Simulation summary

[r²SCAN+rVV10] Pca2_1 ZrO₂ (110) slab in vacuum (8 cation layers), polar axis c, at +1.5% biaxial strain, bare (remark: the same calculation in HSE06 missed its lab check; the k-mesh can miss a band edge): ionisation energy (from the bulk band edge, mean of both faces) = 6.11 eV
[r²SCAN+rVV10] a free-standing (101) film of 12 cation layers cut from non-polar orthorhombic (Pbcn) Hf0.5Zr0.5O2, indexed on a 4.9 × 5.7 × 5.2 Å cell, Hf and Zr in alternate planes, bare (remark: the same calculation in HSE06 missed its lab check; the k-mesh can miss a band edge): ionisation energy (from the bulk band edge, face with the higher vacuum level) = 7.32 eV, ionisation energy (from the bulk band edge, face with the lower vacuum level) = 7.25 eV
[HSE06 on r²SCAN+rVV10 geometries] Pca2_1 HfO₂ (101) slab in vacuum (6 cation layers), polar axis c, bare (remark: not checked against measurements; it may have no barrier to the lower form; only metastable; the k-mesh can miss a band edge): ionisation energy (polarization's positive face) = 5.05 eV, ionisation energy (polarization's negative face) = 7.26 eV, electron affinity (polarization's positive face) = 1.43 eV, electron affinity (polarization's negative face) = 3.64 eV, calculated band gap (counting any surface states) = 3.62 eV